DFT results

With GGA-PBEsol, we obtain for the band of the rock of CH3 bonded to C (mixed with the rock of CH3 bonded to N; the lower in wavenumber of 2 such; one mode per cell) at the reacting site after the step O-H* + (O)2Hf(NEtMe)2* → (O)3Hf(NEtMe)* + HNEtMe (earlier: Hf(NEtMe)4 binds at O-H and loses NEtMe as HNEtMe, then the grafted group loses NEtMe as HNEtMe to another O-H) on amorphous SiO2 with 4.1 OH/nm² (computational cell 1.5 nm² in area) (remark: not checked against measurements; one small patch, and a learned potential made the glass; the product may have lower forms; rough, from few k-points) an in-plane infrared intensity Ix + Iy per cell of 12 km/mol.